Formula  System  Theory  Remark  E_c,int from the path's maximum slope, forward direction [MV/cm]  Intrinsic E_c from the steepest slope of the path (backward) [MV/cm]
Pca2₁ Hf0.5Zr0.5O2 with 12.5% Y on cation sites and 6.25% F on anion sites  stress-free, one quasi-random Hf14Zr14Y4O60F4 cell, uniform polarization reversal through the tetragonal structure  r2SCAN  the same calculation in r2SCAN+rVV10 missed its lab check; the tetragonal structure is distorted; real films switch at far lower fields  12.0  12.8
wz-ZnO:Na,Ga with 16.7% Na and 16.7% Ga as percentages of all cation sites  stress-free, one quasi-random Zn32Na8Ga8O48 cell, uniform polarization reversal through the layered hexagonal structure  r2SCAN  the same calculation in r2SCAN+rVV10 missed its lab check; real films switch at far lower fields  15.5  15.7
polar orthorhombic (Pca21) ZrO2  (011) film at -2% biaxial strain, uniform polarization reversal through the tetragonal structure  r2SCAN  the same calculation in r2SCAN+rVV10 missed its lab check; real films switch at far lower fields  9.6  9.7
wurtzite AlN with Si on 4.17% of the cation sites and C on 4.17% of the anion sites  stress-free, one quasi-random Al46Si2C2N46 cell, uniform polarization reversal through the layered hexagonal structure  r2SCAN+rVV10  this method missed its lab check; real films switch at far lower fields  32.0  32.6
polar orthorhombic (Pca21) ZrO2 with Y on 6.25% of the cation sites and Mo on 3.12% of the cation sites  stress-free, one quasi-random Zr29Y2MoO64 cell, uniform polarization reversal with the polar and spacer layers swapping roles  r2SCAN+rVV10  this method missed its lab check; real films switch at far lower fields  7.4  7.8
polar orthorhombic ZrO2 doped with 3.12% Mg (cation-site basis) with both compensating (1.56%) and uncompensated (3.12%) vacancies on the O sites  stress-free, one quasi-random Zr31MgO61 cell, uniform polarization reversal with oxygen crossing the cation planes, through Pbcm  LDA  the same calculation in r2SCAN+rVV10 missed its lab check; real films switch at far lower fields  12.6  11.8
wurtzite GaN with Ca on 4.17% of the cation sites and Sn on 4.17% of the cation sites  stress-free, one quasi-random Ga44Ca2Sn2N48 cell, uniform polarization reversal through the layered hexagonal structure  r2SCAN  the same calculation in r2SCAN+rVV10 missed its lab check; real films switch at far lower fields  37.4  37.0
polar orthorhombic HfO2 doped with 3.12% Sr (cation-site basis) with both compensating (1.56%) and uncompensated (1.56%) vacancies on the O sites  stress-free, one quasi-random Hf31SrO62 cell, uniform polarization reversal with the polar and spacer layers swapping roles  r2SCAN  the same calculation in r2SCAN+rVV10 missed its lab check; another path to the same state is lower; real films switch at far lower fields  17.0  11.9
polar orthorhombic (Pca21) ZrO2 with La on 6.25% of the cation sites, Sc on 6.25% of the cation sites and compensating vacancies on 3.12% of the O sites  stress-free, one quasi-random Zr28La2Sc2O62 cell, uniform polarization reversal with oxygen crossing the cation planes, through Pbcm  r2SCAN  the same calculation in r2SCAN+rVV10 missed its lab check; a more distorted form of the stress-free polar phase is lower; real films switch at far lower fields  16.1  20.0
Tm-doped polar orthorhombic HfO2 (Pca2₁) with Tm on 12.5% of cation sites and charge-compensating vacancies on 3.12% of O sites  stress-free, one quasi-random Hf28Tm4O62 cell, uniform polarization reversal with the polar and spacer layers swapping roles  r2SCAN+rVV10  this method missed its lab check; real films switch at far lower fields  9.2  4.4
polar orthorhombic (Pca21) HfO2 with La on 6.25% of the cation sites and compensating vacancies on 1.56% of the O sites  (001) film at -2% biaxial strain, one quasi-random Hf30La2O63 cell, uniform polarization reversal with oxygen crossing the cation planes, through Pbcm  PBEsol  the same calculation in r2SCAN+rVV10 missed its lab check; real films switch at far lower fields  18.7  17.6
polar orthorhombic (Pca21) HfO2 with Sc on 6.25% of the cation sites and compensating vacancies on 1.56% of the O sites  (111) film at +3% biaxial strain, one quasi-random Hf30Sc2O63 cell, uniform polarization reversal with the polar and spacer layers swapping roles  PBEsol  the same calculation in r2SCAN+rVV10 missed its lab check; real films switch at far lower fields  12.1  12.1
polar orthorhombic (Pca21) ZrO2 with Sc on 12.5% of the cation sites and compensating vacancies on 3.12% of the O sites  (001) film at -2% biaxial strain, one quasi-random Zr28Sc4O62 cell, uniform polarization reversal through the tetragonal structure  PBEsol  the same calculation in r2SCAN+rVV10 missed its lab check; the polar phase is strongly distorted; real films switch at far lower fields  8.1  6.9
Y-doped polar orthorhombic HfO2 (Pca2₁) with Y on 12.5% of cation sites and charge-compensating vacancies on 3.12% of O sites  (111) film at 0% biaxial strain, one quasi-random Hf28Y4O62 cell, uniform polarization reversal through the tetragonal structure  r2SCAN+rVV10  this method missed its lab check; the tetragonal structure is distorted; real films switch at far lower fields  15.1  8.5
Pca2₁ ZrO2 with 6.25% Sc on cation sites and 3.12% H on anion sites  stress-free, one quasi-random Zr30Sc2O62H2 cell, uniform polarization reversal with the polar and spacer layers swapping roles  r2SCAN  the same calculation in r2SCAN+rVV10 missed its lab check; another path to the same state is lower; real films switch at far lower fields  15.2  10.9
wurtzite Al0.75Sc0.25N with Zr on 6.25% of the cation sites and compensating vacancies on 2.08% of the cation sites  (0001) film at -2% biaxial strain, one quasi-random Al32Sc12Zr3N48 cell, uniform polarization reversal through the layered hexagonal structure  LDA  the same calculation in r2SCAN+rVV10 missed its lab check; real films switch at far lower fields  25.2  25.0
Nd-doped polar orthorhombic HfO2 (Pca2₁) with Nd on 6.25% of cation sites and charge-compensating vacancies on 1.56% of O sites  (111) film at -2% biaxial strain, one quasi-random Hf30Nd2O63 cell, uniform polarization reversal through the tetragonal structure  PBEsol  the same calculation in r2SCAN+rVV10 missed its lab check; real films switch at far lower fields  8.9  8.2
polar orthorhombic (Pca21) Hf0.5Zr0.5O2 with C on 3.12% of the anion sites and compensating vacancies on 3.12% of the O sites  stress-free, one quasi-random Hf16Zr16C2O60 cell, uniform polarization reversal with the polar and spacer layers swapping roles  LDA  the same calculation in r2SCAN+rVV10 missed its lab check; real films switch at far lower fields  8.4  4.1
Ca/W co-substituted Pca2₁ HfO2 (Ca on 6.25% of cation sites, W on 6.25% of cation sites)  stress-free, one quasi-random Hf28Ca2W2O64 cell, uniform polarization reversal with oxygen crossing the cation planes, through Pbcm  r2SCAN  the same calculation in r2SCAN+rVV10 missed its lab check; real films switch at far lower fields  19.0  18.5
Pr-doped polar orthorhombic HfO2 (Pca2₁) with Pr on 6.25% of cation sites and charge-compensating vacancies on 1.56% of O sites  stress-free, one quasi-random Hf30Pr2O63 cell, uniform polarization reversal with the polar and spacer layers swapping roles  PBEsol  the same calculation in r2SCAN+rVV10 missed its lab check; another path to the same state is lower; real films switch at far lower fields  14.9  11.6
wz-AlN:Be,Ti with 25% Be and 25% Ti as percentages of all cation sites  stress-free, one quasi-random Al24Be12Ti12N48 cell, uniform polarization reversal through the layered hexagonal structure  LDA  the same calculation in r2SCAN+rVV10 missed its lab check; real films switch at far lower fields  8.4  6.7
polar orthorhombic ZrO2 doped with 3.12% Ca (cation-site basis) with both compensating (1.56%) and uncompensated (3.12%) vacancies on the O sites  stress-free, one quasi-random Zr31CaO61 cell, uniform polarization reversal through the tetragonal structure  r2SCAN  the same calculation in r2SCAN+rVV10 missed its lab check; real films switch at far lower fields  6.9  4.7
wurtzite AlN with Zn on 8.33% of the cation sites and Hf on 8.33% of the cation sites  (0001) film at -2% biaxial strain, one quasi-random Al40Zn4Hf4N48 cell, uniform polarization reversal through the layered hexagonal structure  r2SCAN  the same calculation in r2SCAN+rVV10 missed its lab check; real films switch at far lower fields  41.2  40.9
wurtzite AlN with Zn on 8.33% of the cation sites and Ti on 8.33% of the cation sites  (0001) film at +1% biaxial strain, one quasi-random Al40Zn4Ti4N48 cell, uniform polarization reversal through the layered hexagonal structure  PBEsol  the same calculation in r2SCAN+rVV10 missed its lab check; real films switch at far lower fields  24.3  23.6